formula; symmetry; case; method; remark; ω_max(Γ) [cm^-1]
SnGe5; Imm2; -; PET-MAD-S 1.6 (machine-learned potential); without LO-TO splitting; 276
V6WSn; Pm-3; -; hybrid DFT (HSE06); without LO-TO splitting; 292
Na2PtSe2; Cmc21; +1.2% uniaxial strain along [010]; hybrid DFT (HSE06); without LO-TO splitting; 229
Ga2Al3N3P2; R3m, rhombohedral; -; DFT (r2SCAN); without LO-TO splitting; 734
In4NAs3; Amm2, orthorhombic; -; DFT (r2SCAN); without LO-TO splitting; 438
VNi; P4/mmm; -; DFT (r2SCAN); without LO-TO splitting; 286
Mg6CuAg; I4/mmm, tetragonal; -; PET-OMat-S (machine-learned potential); without LO-TO splitting; 244
YZrZn4; F-43m, cubic; -; DFT-PBEsol; without LO-TO splitting; 242
GaAlB2As4; Amm2, orthorhombic; -; DFT (LDA); without LO-TO splitting; 615
SrCoSi; P4/nmm, tetragonal; -; HSE12s; without LO-TO splitting; 412
Ba2LaRuO6; P-1, triclinic; biaxially strained by +1% in the (100) plane, cell otherwise fixed; DFT (r2SCAN); "not the ground state; without LO-TO splitting"; 721
Cs2KPdCl5F; Cm, monoclinic; -; SevenNet-l3i5 (machine-learned potential); without LO-TO splitting; 409
manganese aluminum; P4/mmm, tetragonal; at p = 5 GPa; DFT-PBEsol; without LO-TO splitting; 367
CsMgSbBr6; P312, trigonal; at p = 1.5 GPa; DFT (r2SCAN); without LO-TO splitting; 259
Ti6P; P-31m; -; PET-OMAD-S (machine-learned potential); without LO-TO splitting; 492
Hf3TaC2N2; Cmmm, orthorhombic; -; DFT-PBEsol; without LO-TO splitting; 687
InGaB2As4; Amm2; -; DFT-PBEsol; without LO-TO splitting; 589
CsScS2; P63/mmc, hexagonal; uniaxial strain ε = -1.5% along [1-100]; DFT-PBEsol; without LO-TO splitting; 360
YNiAuZn; R3m; +2.25% biaxial strain in the (0001) plane, other dimensions held; SevenNet-l3i5 (machine-learned potential); without LO-TO splitting; 166
Lu2CrO6; I-42m; -; DFT (r2SCAN); without LO-TO splitting; 981
Cu2ZnIn2Se5; Cm, monoclinic; with the lattice vectors of Cu2CdIn2Se5; MACE-MPA-0+D3(BJ) (machine-learned potential); without LO-TO splitting; 216
Ag2Sc2S3Se; C2, monoclinic; -1% biaxial strain parallel to (001); DFT (r2SCAN); without LO-TO splitting; 353
CuHg2InSe4; Cm; -; DFT (r2SCAN); without LO-TO splitting; 202
L12 Mn3Ge; Pm-3m; -; HSEsol; "doubtful; without LO-TO splitting"; 231
Sb2S2Se; R-3m, rhombohedral; -; DFT (LDA); without LO-TO splitting; 271
Li2TlSbBr6; R-3, rhombohedral; -; DFT (r2SCAN); without LO-TO splitting; 251
Cd2Zn3Te5; I-4m2; on the lattice of Mg2Zn3Te5; MACE-MPA-0 (machine-learned potential); without LO-TO splitting; 182
CuAg3; P-6m2, hexagonal; -; PET-OMat-S (machine-learned potential); without LO-TO splitting; 189
PbHgS2; P3m1, trigonal; -; DFT (r2SCAN); without LO-TO splitting; 268
CrIrTe; Cmcm; +1.2% shear strain between [010] and [001]; r²SCAN+D3(BJ); without LO-TO splitting; 350
CdNiC2O6; R-3; +2% biaxial strain in the (0001) plane; DFT-PBEsol; without LO-TO splitting; 1385
TlZnF3; Pm-3m; -; PET-MAD-S 1.6 (machine-learned potential); without LO-TO splitting; 361